{"formula": "TaRu3", "sg": "P63/mmc", "case": "neutral Ta(Ru), 24-atom cell", "xc": "r²SCAN", "average DOS within approximately ±0.4 eV of the Fermi level [states/eV per atom]": 0.956}
{"formula": "SrCeI4", "sg": "C2/c", "xc": "r²SCAN", "average DOS within approximately ±0.4 eV of the Fermi level [states/eV per atom]": 0.428, "spin polarisation near the Fermi level [%]": 75.33, "highest spin magnetic moment among all atomic sites [μ_B]": 1.592}